DFT results

Compound & System & Method & Remark & Result \\
\hline
hydroxylated (0001) surface of wurtzite ZnO with 5.6 bridging OH groups per nm² & surface O atom (bonded to H and 2 Zn; 0.2 Å above the adsorbate-free surface's top heavy atom) beside the adsorbed product of the step O-GaMe2* + H2O → O-GaMe(OH)* + CH4 (earlier: GaMe3 binds at O-H and loses Me as CH4), surface coverage 0.92 nm⁻² & r2SCAN+rVV10 & the slab has an unscreened polarization field; the product may have lower forms & bond length O-H 0.96 Å; shortest bond length O-Zn 2.05 Å; longest bond length O-Zn 2.07 Å \\
Ru(0001) with hcp-site O at one-quarter-monolayer coverage in a (2×2) arrangement & band of the rock of CH3 bonded to N (mixed with the antisymmetric N-C stretch of CH3 bonded to N; the 3rd highest in wavenumber of 3 such; 2 modes per cell) at the reacting site after the step SiMe3(NMe2) → SiMe3* + NMe2*, supercell cross-section 1.0 nm² & r2SCAN+rVV10 & such values missed their lab check in r2SCAN+rVV10; the product may have lower forms & harmonic wavenumber (intensity-weighted mean) 1052 cm-1; harmonic wavenumber with D in place of H 820 cm-1 \\